rev-vdW-DF2 gives CH3N(CH2)CH2 adsorbed on Pt(111) a shortest bond from adsorbate C to surface Pt of 2.06 Å, a shortest bond from adsorbate N to surface Pt of 2.18 Å and a C-N bond length within the adsorbate of 1.48 Å.